DFT results

VRh6Ga5 [Cmmm, no. 65] | r2SCAN | theoretical energy gap 0.0 eV
Sr2Mg4Ag3Zn [P-4m2, no. 115] | r2SCAN | partial DOS of Sr 4d states at E_F per eV and Sr atom 0.85 | partial DOS of Ag 4d states at E_F per eV and Ag atom 0.027 | partial DOS of Zn 3d states at E_F per eV and Zn atom 0.004
La5Co2Sb [I4/mcm, no. 140] | r2SCAN | partial DOS of La 5d states at E_F per eV and La atom 0.46 | partial DOS of La 4f states at E_F per eV and La atom 0.049 | partial DOS of Co 3d states at E_F per eV and Co atom 0.22 | partial DOS of Sb 5s states at E_F per eV and Sb atom 0.014 | partial DOS of Sb 5p states at E_F per eV and Sb atom 0.097
PaCo3P [I4mm, no. 107] | r2SCAN | distance between the nearest cobalt and phosphorus atoms 2.19 Å | distance between the nearest protactinium and cobalt atoms 2.77 Å
Cs2AgCl7 [I4/mmm] | r2SCAN+rVV10 | m* of holes parallel to the (001) plane 2.2 m0 | hole effective mass along the c axis 1.3 m0
UB4 (uranium tetraboride) [P4/mbm, no. 127] | r2SCAN | maximum local spin magnetic moment μ_spin within a sphere 1.85 μ_B | energy of the most stable non-altermagnetic spin configuration with respect to the most stable altermagnetic one -111 meV per magnetic atom
La8AuGa2 [C2/m] | r2SCAN | theoretical energy gap 0.0 eV
CePa2Pu3N6 [C2/m, no. 12] | r2SCAN | Fermi-level density of states g(E_F) in the presence of SOC 0.46 per eV per atom